formula	space group	system	theory	remark	result
Ta2MoIr8Ni	P3m1	-	r²SCAN	-	N(E) within ~0.4 eV of EF 0.748 states/eV per atom
CaRuCuSi2	C2	-	r²SCAN	-	N(E) within ~0.4 eV of EF 0.437 states/eV per atom; E − E(I-4m2 ordering) -38.01 meV atom⁻¹
diiron silicide (Fe2Si)	P-3m1	no spin	LDA	-	N(E) within ~0.4 eV of EF 1.508 states/eV per atom; E − EFM (reference started ferromagnetic) 148.8 meV per Fe atom
Ta2Co3NiSi6	R3m	at 6 GPa	PBEsol	-	N(E) within ~0.4 eV of EF 0.356 states/eV per atom
Zr3Ge4	Cmcm	-	optB88-vdW	-	N(E) within ~0.4 eV of EF 0.430 states/eV per atom
V4O9	Pnma	-	HSE06	doubtful: the cell isn't fully relaxed	N(E) within ~0.4 eV of EF 0.054 states/eV per atom; spin polarization near the Fermi level 99.99 %; maximum spin magnetic moment on a single atom 1.089 μ_B
Ta3Co4Ge4	Immm	on the lattice of Zr3Co4Ge4	PBEsol	-	N(E) within ~0.4 eV of EF 0.665 states/eV per atom
Sr2PtAuGa12	I4/mmm	+1% biaxial strain in the (100) plane	HISS	-	N(E) within ~0.4 eV of EF 0.221 states/eV per atom; strain energy 1.562 meV atom⁻¹; direction-averaged in-plane stress σip (positive for tension) 1.222 GPa
SnPt2MoS8	P2/m	-	rev-vdW-DF2	-	N(E) within ~0.4 eV of EF 0.319 states/eV per atom
Ru6Pt6CuNi3	Fmm2	-	LDA	-	N(E) within ~0.4 eV of EF 1.346 states/eV per atom
Hf3Cu2AgS8	R-3m	-	PBEsol	-	N(E) within ~0.4 eV of EF 0.304 states/eV per atom; isotropic shear modulus μ (Hill approximation) 21.64 GPa; E_VRH 60.09 GPa; c11 142.8 GPa; c12 67.59 GPa; c13 64.41 GPa
HfZrNi8As4	Cmmm	-1% biaxial strain in the (100) plane	PBEsol	-	N(E) within ~0.4 eV of EF 0.706 states/eV per atom; strain energy 2.694 meV atom⁻¹; direction-averaged in-plane stress σip (positive for tension) -3.246 GPa